r²SCAN run on wurtzite aluminium nitride, Si_Al-Ga_Al pair, charge state +1, C1 symmetry finished: interatomic distance d_Si–N from the defect Si, averaged over 4 adjacent N atoms = 1.776 Å, net spin magnetic moment = 0 μ_B